Simulation summary

Crystal	System	Functional	Remark	Energy of the reversed state relative to the start, with the dopants left in place [meV per formula unit]	Spontaneous polarization (half the charge switched along c) [μC/cm²]
polar Pca2₁ phase of Hf0.5Zr0.5O2 with 6.25 cat.% Y and 6.25 cat.% Ta	(001) film at +2% biaxial strain, one quasi-random Hf14Zr14Y2Ta2O64 cell, uniform polarization reversal with the polar and spacer layers swapping roles	r²SCAN+rVV10	not checked against measurements	-2.5	45.0
polar orthorhombic (Pca21) Hf0.5Zr0.5O2 with Y on 3.12% of the cation sites and F on 1.56% of the anion sites	stress-free, one quasi-random Zr16Hf15YO63F cell, uniform polarization reversal with the polar and spacer layers swapping roles	r²SCAN+rVV10	not checked against measurements	15.7	52.3
polar orthorhombic Hf0.5Zr0.5O2 (space group 29) with a cation-site Ti fraction of 12.5%	(111) film at 0% biaxial strain, one quasi-random Hf14Zr14Ti4O64 cell, uniform polarization reversal with the polar and spacer layers swapping roles	PBEsol	not checked against measurements	0.0	53.6